Calculated properties

Crystal; System; Theory; Remark; Zero-point energy correction to the forward activation energy, with hydrogen [eV]; Forward-barrier shift from zero-point motion with deuterium [eV]; Change in reverse barrier height due to zero-point energy, H case [eV]; Zero-point vibrational energy correction to the reverse activation barrier, deuterium isotope [eV]; Zero-point energy correction to the reaction energy, with hydrogen [eV]; Difference in zero-point energy between products and reactants, with deuterium [eV]
an O dangling bond (backed by three Hf) near the interface of amorphous HfO2 on monolayer MoS2; 1.4 Å into the amorphous HfO2 from interface 2, total charge +1, reaction: O-H + H on an anion → bare O + H2; r2SCAN+rVV10; "one path at one site in one model; more than one step, with one saddle converged; only H's modes are counted; not checked against measurements"; -0.204; -0.144; -0.046; -0.032; -0.158; -0.112
interfacial O vacancy in the SiO2/Si(001) model 2; 1.4 Å into the Si from interface 1, total charge 0, reaction: Si-Si + H2S → Si-SH + H-Si; DFT-r2SCAN; "one path at one site in one model; may include a change elsewhere in the stack; only H's modes are counted; not checked against measurements"; -0.114; -0.080; -0.092; -0.065; -0.022; -0.015
an O vacancy near the interface of amorphous HfO2 on amorphous SiO2; 0.3 Å into the amorphous SiO2 from interface 2, total charge +1, reaction: H in the O vacancy → the vacancy + H on a nearby anion; DFT-r2SCAN; "one path at one site in one model; the end is hardly a minimum; only H's modes are counted, with one too many at the saddle; not checked against measurements"; -0.064; -0.045; -0.104; -0.074; 0.040; 0.029
regular O atom near the interface of amorphous SiO2 on rutile SnO2(101); 5.8 Å into the amorphous SiO2 from interface 1, total charge +1, reaction: O-H → H on another O, sought towards the channel's middle; DFT-r2SCAN; "one path at one site in one model; only H's modes are counted; not checked against measurements"; -0.137; -0.097; -0.132; -0.093; -0.005; -0.004
a regular As-As bond near the interface of Al2O3 on As-terminated GaAs(001); 1.5 Å into the GaAs from interface 2, the lower As-terminated (001) face of GaAs against Al2O3, total charge +1, reaction: among the atoms of As-H-As, a step that breaks As-H, As-As and O-Al and forms As-As, As-Al and O-H; DFT-r2SCAN; "one path at one site in one model; a more direct path may be much lower; an end point may not be fully relaxed; more than one step, with one saddle converged; the products have a lower arrangement; only H's modes are counted; not checked against measurements"; -0.072; -0.051; -0.167; -0.118; 0.095; 0.067
Si DB backed by three Si atoms near the Si(001)/Al2O3 interface; 0.5 Å into the Si from interface 2, the lower (001) face of Si against Al2O3, total charge 0, reaction: Si-H → bare Si + H on a nearby anion; DFT-r2SCAN; "one path at one site in one model; only H's modes are counted; the same calculation in HSE06 missed its lab check"; -0.079; -0.056; -0.172; -0.122; 0.094; 0.066